DFT results

1. NaBS2 (R-3c): LC-ωPBE theoretical largest spacing between adjacent energy levels near the Fermi level 8.568 eV, theoretical energy of the lowest unoccupied state relative to the highest occupied state 8.568 eV
2. Al2YLa (Fm-3m), neutral Y-on-La antisite (Y_La), pure-element reservoirs, 32-atom supercell: AM05 (remark: doubtful: it includes the strain energy of another functional's geometry) ΔE_f -0.05 eV